With VASP (PBEsol), we obtain for H in a dilute W–Ti alloy (10 ppm Ti) at 260 °C a trap's binding energy of 0.292 eV, a log10 of the apparent D in m²/s of -8.508, a log10 of the apparent Sieverts' constant in mol/(m³ Pa^½) of -8.11 and a log10 of the permeability in mol/(m s Pa^½) of -16.62.